Simulation summary

Q: What does DFT-LDA give for Si3Al5 in Cmmm, no. 65?
A: The formation energy per atom is 0.12 eV atom⁻¹.

Q: What does hybrid DFT (HSE06) give for Nb5TaS6 in P-31m, no. 162?
A: The formation energy per atom is -1.04 eV atom⁻¹.

Q: What does DFT-LDA give for CuAgZr2 in P4mm, no. 99?
A: The formation energy per atom is -0.13 eV atom⁻¹.

Q: What does SevenNet-0 (machine-learned potential) give for ordered KTa0.75Nb0.25O3 in Im-3m, no. 229?
A: The formation energy per atom is -2.64 eV atom⁻¹.

Task: estimate the rVV10 result for In2SnSe4 in R-3m, no. 166.
Answer: formation energy per atom -0.46 eV atom⁻¹

Task: estimate the DFT (r2SCAN) result for BePb2S3 in Immm.
Answer: formation energy per atom -0.51 eV atom⁻¹

Q: What does MACE-MPA-0 (machine-learned potential) give for Zn3LiTlO4 in Cm, no. 8?
A: The formation energy per atom is -1.41 eV atom⁻¹.

Q: What does DFT (r2SCAN) give for BiSnAg in F-43m, no. 216?
A: The formation energy per atom is 0.13 eV atom⁻¹.

Q: What does RPA@r2SCAN give for SnRbP in R3m, no. 160?
A: The formation energy per atom is -0.41 eV atom⁻¹.

Q: What does SOGGA give for AuAgMg2Ba in I4mm, no. 107?
A: The formation energy per atom is -0.36 eV atom⁻¹.

Q: What does DFT (r2SCAN) give for Pd10MoTa in C2/m, no. 12?
A: The formation energy per atom is -0.24 eV atom⁻¹.

Task: estimate the BLYP result for SrScAgSe3 in Cmcm.
Answer: formation energy per atom -1.52 eV atom⁻¹